Ta2Nb2BC (space group P-3m1, trigonal) by PET-OMAD-S (machine-learned potential) (remark: without LO-TO splitting) → highest optical phonon frequency at Γ 653 cm-1
Ir5Sn7 (space group I4mm) by DFT (LDA) (remark: doubtful) → average DOS within approximately ±0.4 eV of the Fermi level 0.380 states/eV per atom
SrBi3, film, in (111) orientation,, thickness ~12 Å, Tl replacing the outermost Bi atoms by DFT-PBEsol → WF 3.22 eV
In3GaO6 (space group R3, rhombohedral), neutral In vacancy (site 1 of 3), supercell of 40 atoms by DFT-PBE → cell spin magnetic moment 2.999 Bohr magnetons, maximum local spin moment 0.381 Bohr magnetons
MgCuO3 (space group R-3), (0001) surface, 13.7 Å film by DFT-PBE → WF 7.15 eV
3C-carborundum (space group F-43m, cubic), In replacing Si, sublattice concentration 1/16 by DFT-r2SCAN → computed max. energy gap near E_F 1.660 eV, computed energy separation between the highest filled and lowest empty states 0.000 eV [measured: undoped SiC (3C, F-43m): band gap = 2.2 eV (bulk)]
L12 CuNi3 by DFT-r2SCAN → maximum local spin moment 0.607 Bohr magnetons
rock-salt indium(II) telluride, neutral In vacancy, supercell size: 32 atoms, chemical potential limit: Te-rich by DFT-PBEsol → ΔE_f -0.04 eV
chalcopyrite CuInSe2 (space group I-42d), Ti substituting for In, 25% Ti by HSEsol → computed max. energy gap near E_F 0.719 eV, computed energy separation between the highest filled and lowest empty states 0.719 eV, cell spin magnetic moment 1 Bohr magnetons, maximum local spin moment 0.802 Bohr magnetons [measured: undoped CuInSe2 (chalcopyrite, I-42d): band gap = 1.02 eV (approximate)]
InAlGaAs3 (space group C2221), (110) surface, 16.5 Å film by HSE06@PBE → E_vac − E_VBM 4.96 eV
hafnium(IV) telluride(0 0 1) slab (space group Fd-3m, cubic), 5.6 Å thick film by DFT-PBEsol → computed min. direct gap 0.525 eV
MgZnO2 (space group P4/mmm) by DFT-PBE → volume per atom 9.9 A^3/atom